First-principles data

- HgAt2 (P42/nmc, #137), copper incorporated on the mercury sublattice, 1/8 substitution: r²SCAN+D4 substitution energy E_sub 0.96 eV
- (001)-oriented Ca2BN2F surface (Pnma, #62), 14.9 Å thick film: DFT-r2SCAN calculated minimum direct band gap 2.877 eV
- GaAl5As3Sb3 (Pmm2, #25), silicon incorporated on the antimony sublattice (site 1 of 3), 1/6 substitution: PET-OMAD-S (machine-learned potential) substitution energy E_sub 0.91 eV
- Ba2Zn (I4/mmm), (110) surface, 8.6 Å film: r²SCAN+SOC density of states within about 0.2 eV of the Fermi energy 1.038 states/eV per atom
- (101)-oriented Pd3ZnIn2 surface (P4/mmm, #123), 6.0 Å thick film: DFT-r2SCAN electron work function 4.28 eV
- (110)-oriented MgSc2Hf surface (P4/mmm, #123), 11.3 Å thick film: DFT-HSE06 density of states within about 0.2 eV of the Fermi energy 0.869 states/eV per atom
- Ru3CoNiAl5 (P4mm), neutral N interstitial, 40-atom cell, from the pure elements: vdW-DF-cx (remark: doubtful: it includes the strain energy of another functional's geometry) formation energy E_f 0.83 eV
- ordered AlTeCl0.5Br0.5 (Cm, #8): HSE06+D3(BJ) calculated maximum gap around the Fermi energy 2.997 eV, calculated HOMO-LUMO energy gap ΔE_HL 2.997 eV
- TiAuAl2 (P4/mmm, #123), zirconium incorporated on the titanium sublattice, x_Zr = 12.5%: DFT-r2SCAN unit-cell edge length a 4.068 angstrom, unit-cell edge length c 3.851 angstrom, average nearest-neighbor distance at the 12-coordinate dopant site 2.873 angstrom, ΔV/V (per-atom volumes) 1.379 %
- W2CrSe4Te2 (P3m1, #156), neutral tellurium on the tungsten site (site 2 of 2), pure-element reservoirs, 36-atom supercell: DFT-PBEsol (remark: doubtful: it includes the strain energy of another functional's geometry) formation energy E_f 5.67 eV
- Ge5Si (R32, #155), neutral vacant silicon site, calculated in a cell of 48 atoms: DFT-r2SCAN average outward breathing displacement of the defect's nearest neighbours -0.286 angstrom, max. displacement of host atoms 0.320 angstrom
- MgScZr (P4/nmm), neutral Zr-on-Sc antisite, 24-atom cell: DFT (LDA) density of states within about 0.4 eV of the Fermi energy 0.999 states/eV per atom
- CaPt3B (P-6m2, #187), carbon incorporated on the boron sublattice, 1/6 substitution: DFT (LDA) density of states within about 0.4 eV of the Fermi energy 0.257 states/eV per atom
- Ni2In3 (P-3m1, #164), cadmium incorporated on the nickel sublattice, 1/12 substitution: MACE-MPA-0 (machine-learned potential) substitution energy E_sub 1.30 eV
- Sc2Ni3Si (P63/mmc, #194): DFT-PBEsol minimum optical phonon frequency ω_min at the Γ point (imaginary modes negative) 114.6 cm-1
- (10-10)-oriented SrAgCu2Sb2 surface (P-3m1, #164), 11.4 Å thick film: DFT-r2SCAN surface energy γ 0.75 J m⁻²
- MoAl (Fd-3m), (001) surface, 4.6 Å film: PBEsol+DMFT max. long-lived d moment (PM state) 0.457 Bohr magnetons, largest instantaneous d-shell magnetic moment 1.928 Bohr magnetons, quasiparticle mass enhancement factor m*/m_b 1.297
- (110)-oriented Ru3GeSi2 surface (P4/mmm, #123), 6.2 Å thick film: DFT-HSE06 (remark: doubtful) electron work function 4.85 eV
- BaCoO3 (Cmcm), (100) surface, 8.5 Å film: DFT-PBEsol density of states within about 0.2 eV of the Fermi energy 0.653 states/eV per atom, spin polarisation in the vicinity of the Fermi level -45.18 %, maximum local spin moment 1.643 Bohr magnetons
- Ta5Ga2Si (Fmmm, #69), neutral gallium on the silicon site, calculated in a cell of 32 atoms: DFT-r2SCAN average outward breathing displacement of the defect's nearest neighbours 0.028 angstrom, max. displacement of host atoms 0.039 angstrom
- Sc4NiCu2Ga (R-3m, #166), neutral nickel on the gallium site, calculated in a cell of 32 atoms: DFT-r2SCAN density of states within about 0.4 eV of the Fermi energy 0.644 states/eV per atom
- Ta2Mo3 (P4/mmm, #123), niobium incorporated on the molybdenum sublattice (site 2 of 4), x_Nb = 8.33%: rMS-RPBEl density of states within about 0.4 eV of the Fermi energy 0.678 states/eV per atom
- (001)-oriented La4YSe5 surface (I4/m, #87), 11.9 Å thick film: DFT-PBEsol (remark: doubtful) density of states within about 0.2 eV of the Fermi energy 0.607 states/eV per atom
- Ba4CuAu3As4 (Imm2, #44): DFT-r2SCAN calculated density 7.712 g cm⁻³, average distance from each atom to its closest neighbor 2.863 angstrom, unit-cell edge length a 4.521 angstrom, unit-cell parameter b 18.30 angstrom, unit-cell edge length c 7.825 angstrom, avg. distance from Cu to its 3 NNs 2.537 angstrom